At the r2SCAN level, Ca5Ga4Al (P4/mmm) shows a DOS at EF of 0.43 per eV per atom. According to r2SCAN, Nb5Si2P (I4/mcm) has a DOS at EF of 0.52 per eV per atom. At the r2SCAN+rVV10 level, PtBa2 (R-3m, rhombohedral) shows a DOS at EF of 0.44 per eV per atom. According to r2SCAN, Sr2Zn2Ga3 (C2/m) has a DOS at EF of 0.48 per eV per atom. At the r2SCAN+U level, Pu3Rb5O12 (P-62m, hexagonal) shows a DOS at EF of 0.045 per eV per atom. At the r2SCAN level, ZnTa4Si (I422, tetragonal) shows a DOS at EF of 0.52 per eV per atom. According to r2SCAN, ZrSc2 (Cmcm, orthorhombic) has a DOS at EF of 1.24 per eV per atom. According to r2SCAN, BiGa3 (Pm-3m, cubic) has a DOS at EF of 0.44 per eV per atom. According to r2SCAN, MoMn3Pd12 (P4/mmm) has a DOS at EF of 0.62 per eV per atom. According to r2SCAN, EuSiTeO6 (P312, trigonal) has a DOS at EF of 0.39 per eV per atom. According to r2SCAN, V2GeN (P63/mmc, hexagonal) has a DOS at EF of 0.42 per eV per atom. At the r2SCAN+U level, MnBiO4 (I41md, tetragonal) shows a DOS at EF of 0.11 per eV per atom. According to r2SCAN, Ru2CoYC (P4/mmm, tetragonal) has a DOS at EF of 0.40 per eV per atom. At the r2SCAN level, CuAu2Ge (P4/mmm, tetragonal) shows a DOS at EF of 0.28 per eV per atom. At the r2SCAN level, PbHgEu (P63mc, hexagonal) shows a DOS at EF of 0.17 per eV per atom. According to r2SCAN, NiZr2P (P21/m, monoclinic) has a DOS at EF of 0.59 per eV per atom.